DFT results

trigonal ordered Ti0.5Zr0.5Se2 (P-3m1) by rVV10 (remark: without LO-TO splitting) -> highest-frequency Γ mode without LO–TO splitting 265 cm⁻¹
tetragonal Al1 C1 Y2 Zn1 (P4/mmm) by PET-OMat-S (machine-learned potential) -> atomic volume 19.5 Å³/atom